crystal	space group	system	method	atomic volume [Å³ per atom]
Mg5CdZn4Sn2	I4/mmm	+2.4% biaxial strain in the (001) plane	r2SCAN	20.0
NiAg3In2	P-3m1	-	PET-OMat-S (machine-learned potential)	17.9